When gaseous SiCl2(Me-amd) (name: dichloro(N,N'-dimethylacetamidinato)silicon) is calculated with ωB97M-V//ωB97X-D3(BJ) (remark: not checked against measurements), the adiabatic ionisation energy is 4.75 eV.

We ran ωB97M-V//ωB97X-D3(BJ) on gaseous Mo(SiH3)F4 (name: tetrafluoro(silyl)molybdenum) (remark: not checked against measurements) and found that its adiabatic IP (cation undergoes rearrangement) is 7.36 eV.

We ran r2SCAN-D4//ωB97X-D3(BJ) on gaseous CF2BrCF2Br (name: 1,2-dibromotetrafluoroethane) and found that its adiabatic ionisation energy is 10.21 eV.

We ran PBE0-D3(BJ)//ωB97X-D3(BJ) on gaseous CH2F (name: fluoromethyl radical) and found that its adiabatic ionisation energy is 9.16 eV.

We ran r2SCAN-D4//ωB97X-D3(BJ) on gaseous Mo(C2H4)(CO)2 (name: dicarbonyl(ethylene)molybdenum) (remark: not checked against measurements; a ground state's spin is unsure) and found that its adiabatic ionisation energy is 7.30 eV.

We ran ωB97M-V//ωB97X-D3(BJ) on gaseous C7H5F3N (SMILES [NH]c1ccc(C(F)(F)F)cc1) (remark: not checked against measurements) and found that its adiabatic ionisation energy is 8.41 eV.

When gaseous GaH2(NiPr2) (name: (diisopropylamido)dihydridogallium) is calculated with PBE0-D3(BJ)//ωB97X-D3(BJ) (remark: not checked against measurements), the adiabatic ionisation energy is 7.27 eV.

We ran B2GP-PLYP-D3(BJ)//ωB97X-D3(BJ) on gaseous MoOCl(NEt2) (name: chloro(diethylamido)oxomolybdenum) (remark: not checked against measurements; a ground state's spin is unsure; spin-contaminated) and found that its adiabatic ionisation energy is 7.28 eV.